## Si(100)(2×1) with two H atoms per dimer (one on each Si), etch step (*Si)2(*SiH)SiF + HF(g) → (*Si)(*SiH)SiF2 + *SiH (HF breaking the Si-Si back bond; doped with As; As in place of a subsurface Si, two bonds from the site), 1.18 nm² cell
r2SCAN+rVV10 results
remark: a state is metallic, and so sensitive to the k-mesh; for very heavy doping, and the dopant's effect is uncertain by about 0.1 eV
vibrational zero-point correction to the product energy with respect to the infinitely separated reactants: 0.02 eV